{"formula": "orthorhombic SnPd", "xc": "r²SCAN+rVV10", "density [g/cm³]": 9.75, "cohesive energy [eV/atom]": 4.49, "states at Fermi level [per eV per atom]": 0.236}
{"formula": "Ti3ScCN3", "sg": "Pm-3m, No. 221", "xc": "r²SCAN", "formation energy [eV/atom]": -1.8}